Simulation summary

Rh4NiCu5 [P3m1], (0001) biaxial strain, ε = +0.5% / PBEsol (remark: doubtful) / magnetic moment: 0.10 μB/atom
IrCoAl2 [P4/mmm], (001) biaxial strain, ε = +3% / PBEsol / magnetic moment: 0.07 μB/atom
MnB4 [Pnnm], +0.75% uniaxial strain along [001] / v2-sregTM / magnetic moment: 0.12 μB/atom
Mn3Fe2Ni2 [Imm2] / PBEsol (remark: doubtful) / magnetic moment: 0.30 μB/atom